{"compound": "Ge (germanium)", "space_group": "#227", "system": "under [210] uniaxial tensile stress", "method": "r2SCAN meta-GGA", "length of the most stretched Ge–Ge bond at 27.5% tensile strain [angstrom]": 2.720}